Calculated properties

With r2SCAN+rVV10, we obtain for BaPdZrSe3 [P21/m] a number of electrons in occupied 5p states per Ba atom of 6.0, an occupied Ba 5p band center relative to the Fermi level of -13.60 eV, a number of electrons in occupied 4d states per Pd atom of 9.3, an occupied Pd 4d band center relative to the Fermi level of -2.58 eV, a number of electrons in occupied 4d states per Zr atom of 2.8 and a number of electrons in occupied 4p states per Se atom of 4.8.
Calculations on Co2 Ga2 Ge1 [P-3m1] with DFT (r2SCAN) (remark: metallic, and in good metals electrons carry most of the heat) yield a Wiedemann–Franz electronic thermal conductivity at 300 K of 56 W/mK, a K/μ of 2.01, a compressional wave velocity of 5.75 km s⁻¹, a transverse speed of sound of 3.15 km s⁻¹, a mean sound velocity vm of 3.51 km s⁻¹, a T_Debye of 441 K and a glass limit of κ_lat of 1.2 W/mK.